DFT results

Task: estimate the WC result for CdZn3S2Se2 in P3m1 (-1.2% biaxial strain in the (0001) plane).
Answer: me* 0.11 m_e

Q: What does PBE+U give for calcium selenogallate in I-4, No. 82?
A: The computed energy gap is 2.3 eV.